Calculated properties

According to a collision-limit estimate on ωB97M(2)//PBE0-D3(BJ), the gas-phase reaction SnF4(C2H4) → SnF4 + C2H4 (remark: not checked against measurements; a ligand is only loosely held) has a log10 of an upper bound on the high-pressure rate constant in s⁻¹ (200 °C) of 12.9.
According to DFT (PBEsol), the band of the torsion of OH bonded to Mo (one mode per cell) at the reacting site after the step O-MoCl4* + H2O → O-MoCl3(OH)* + HCl (earlier: MoCl5 binds at O-H and loses Cl as HCl) on α-cristobalite SiO2(101) surface with 4.9 single silanol groups per nm² (1.6 nm² cell) (remark: such values missed their lab check in r2SCAN+rVV10; the product may have lower forms; less sure, as it couples to atoms that were held) has a harmonic wavenumber of 849 cm-1.
According to HSE06 on r²SCAN geometries, an O atom (neighbours Ga at 1.88 Å (which has 4 O), Zn at 2.02 Å (4 O), Zn at 2.04 Å (4 O), In at 2.23 Å (3 O); 4.66 Å from the defect) at an O vacancy holding one H (charge 0; as H on metal; the missing O was bonded to 3 In and 1 Ga; nearest metals Ga at 1.9 Å, In at 2.6 Å, In at 2.6 Å, In at 3.2 Å and Ga at 3.2 Å) in low-density amorphous InGaZnO4 (5.53 g/cm³) (remark: not checked against measurements; a learned potential made the glass; this form is never the stable one in HSE06) has an isotropic ¹⁷O hyperfine coupling of -52.4 MHz, a principal ¹⁷O hyperfine value (smallest in size) of -38.7 MHz, a principal ¹⁷O hyperfine value (middle in size) of -38.8 MHz and a principal ¹⁷O hyperfine value (largest in size) of -79.6 MHz.
At the DFT (PBEsol) level, layered hexagonal Al0.67Sc0.33N alloyed with B (16.7% of the cation sublattice), flat layers imposed (clamped to the wurtzite phase's (0001) plane at -1% biaxial strain, one quasi-random Al24Sc16B8N48 cell) (remark: not checked against measurements) shows an energy relative to the wurtzite film of 198.0 meV per formula unit.
According to CCSD(T)//PBE0-D3(BJ), the gas-phase reaction Al(CH3)2Cp → Al(CH2)Cp + CH4 (remark: the same calculation in ωB97M-V missed its lab check on main-group barriers) has an activation enthalpy at 298 K (one step) of 308.6 kJ/mol.
According to r2SCAN meta-GGA, a free-standing [010] nanowire (d = 0.75 nm) of RhSi (space group #62) (10 atoms per repeat, as Rh5Si5) (remark: magnetic here, unlike the bulk, perhaps spuriously) has a mean change in bond length on relaxing from the ideal cut of -2.3 % and a largest distance between nuclei across the wire of 6.6 Å.
According to transition-state theory on ωB97M-V//r²SCAN+rVV10, tetrakis(dimethylamido)titanium adsorbed on amorphous Si3N4 with 4.3 NH2 and 4.3 NH per nm² (1.16 nm² cell) (remark: not checked against measurements; one patch of a glass that a learned potential made; the slab has a lower form) has a Arrhenius activation energy of molecular desorption (250 °C) of 0.90 eV, a log10 of the rate constant of molecular desorption in s⁻¹ (150 °C) of 7.7, a log10 of the rate constant of molecular desorption in s⁻¹ (250 °C) of 9.7, a log10 of the rate constant of molecular desorption in s⁻¹ (350 °C) of 11.1 and a log10 of the rate constant of molecular desorption in s⁻¹ (450 °C) of 12.1.
According to one-shot HSE06 on r²SCAN+rVV10 orbitals and geometries, a freestanding anatase (I41/amd) TiO2 (001) slab with 6 cation layers (2×2 cell, with 1 H2O taken up on each face per 57 Å² cell) (remark: the same calculation in r2SCAN+rVV10 missed its lab check) has a surface energy (mean of both faces, relative to the crystal and free H2O at 0 K) of 0.70 J/m² and an energy change from the bare film (per H2O taken up, negative if favorable) of -1.357 eV.
According to r²SCAN + T-matrix and Boltzmann transport, zirconium-site indium (In_Zr) in baddeleyite (ZrO2) (charge -1, no free-carrier scattering, averaged over directions) (remark: this method missed its lab check on dopants that give free carriers; the defect's scattering is probably a little low; the host's anharmonic force constants fit less well than usual) has a lattice thermal conductivity at 300 K (1e17 defects/cm³) of 10.8 W/(m K), a lattice thermal conductivity at 300 K (1e18 defects/cm³) of 10.8 W/(m K), a lattice thermal conductivity at 300 K (1e19 defects/cm³) of 10.7 W/(m K), a lattice thermal conductivity at 300 K (1e20 defects/cm³) of 10.1 W/(m K) and a lattice thermal conductivity at 300 K (1e21 defects/cm³) of 7.37 W/(m K).
According to DD-r²SCAN, an interstitial ruthenium atom (Ru_i) in 4H-SiC (in its lowest form at each charge) (remark: not checked against measurements) has a relaxation volume (charge +2, Fermi level at the valence band top) of 11.2 Å³, a relaxation volume (charge +2, Fermi level at the conduction band bottom) of 12.2 Å³, a slope of the formation energy with tensile biaxial strain in the (001) plane (charge +2, Fermi level at the valence band top) of -421 meV/% and a slope of the formation energy with tensile strain under uniaxial stress along [100] (charge +2, Fermi level at the valence band top) of -168 meV/%.
According to r²SCAN+rVV10, the reaction SiH2Cl2(g) + H* → SiHCl2* + H2(g) (exchange with a surface group; the two bonds swap partners) at a surface Ge atom on H-covered Ge(110) (1.36 nm² cell) has a zero-point correction to the activation barrier (from the adsorbed state) of -0.05 eV, a zero-point correction to the transition-state energy (relative to the separated reactants) of -0.04 eV, a zero-point correction to the adsorption energy before reaction of 0.01 eV and a zero-point correction to the reaction energy (from the separated reactants to the separated products) of -0.12 eV.
According to r2SCAN meta-GGA, a threefold-coordinated Ga atom with one dangling bond and three N neighbours, near the interface between Si3N4 and GaN(1-100) (0.7 Å into the GaN from interface 1, total charge 0, reaction: Ga• + H2 → Ga-H + H) (remark: one path at one site in one model; the end was held apart, and is no minimum; a doubtful saddle; no saddle lies above both ends; only H's modes are counted; not checked against measurements) has a zero-point correction to the forward barrier (with hydrogen) of -0.168 eV, a zero-point correction to the forward barrier (with deuterium) of -0.119 eV, a zero-point correction to the reverse barrier (with hydrogen) of 0.000 eV, a zero-point correction to the reverse barrier (with deuterium) of 0.000 eV, a zero-point correction to the reaction energy (with hydrogen) of -0.168 eV and a zero-point correction to the reaction energy (with deuterium) of -0.119 eV.
According to PBEsol ΔSCF on r²SCAN+rVV10 geometries, a surface Al atom (bonded to 3 N, and to F of the adsorbate; level with the adsorbate-free surface's top heavy atom; Al-N 1.81 to 1.90 Å, Al-adsorbate F 1.82 Å; one of 2 alike) beside intact adsorbed WF6 on bare AlN(10-10) surface (coverage 1.08 per nm²) (remark: its lab check passed, but had no case like this; partly dissociated, with a bond stretched by over 18%; at best metastable, as a reacted form is lower) has a core-level Al 2p3/2 binding-energy shift (relative to the substrate's own line) of 0.83 eV.
At the DLPNO-CCSD(T)/CBS//B3LYP-D4 plus ωB97M-V/SMD solvation level, Si–N bond cleavage by HF together with H3O⁺ in the silicon nitride cluster model Si(OH)3-NH2 in aqueous solution (3 further explicit waters, etchant at 1 mol/L, its parts already together, associative path) (remark: this method missed its lab check; ωB97M-V's Si-N barriers are far below those from measured etch rates) shows a Gibbs energy barrier at 25 °C (largest rise from the reactants or any minimum reached first) of 24.0 kJ/mol and a log10 of the Eyring rate per bond in s⁻¹ (25 °C, 1 mol/L of preassociated etchant) of 8.6.
At the LAK on r²SCAN geometries level, an In atom (bonded to 5 O; 2.92 Å from the defect) at an O vacancy (charge 0; the missing O was bonded to 1 In and 2 Ga; nearest metals Ga at 1.7 Å, Ga at 1.7 Å, In at 2.5 Å, In at 2.9 Å and Ga at 3.2 Å) in amorphous oxide of In and Ga in the atomic ratio 1:1 (remark: such values missed their lab check, which had only other elements; a learned potential made the glass) shows a quadrupole coupling C_Q of ¹¹⁵In of -213 MHz.
At the RPBE//rev-vdW-DF2 level, the elementary step MoBr4* → MoBr3* + Br* on I-covered Mo(110) with 5.3 preadsorbed I atoms per nm² (1.12 nm² cell) (remark: the barrier may be too high, as the path starts above the reactants' lowest state; the layer rearranges into a higher form than its reference, and a lower one may exist; the barrier may be too low, as DFT didn't follow the whole path; the clean surface's value is doubtful) shows an energy of the transition state less that on the clean surface, both relative to the gas of 4.82 eV.